Computed values

Compound  Symmetry  Method  Result
Pu2HCl3  C2/m  r²SCAN  net magnetic moment 2.00 μB per atom
Ga2Pd2CaBa  P-3m1  r²SCAN  permittivity at 633 nm (ε1) -9.5; permittivity at 633 nm (ε2) 8.4